Simulation summary

BaBeBP2 in No. 26 / r2SCAN meta-GGA / magnetization M 0.00 Bohr magnetons per atom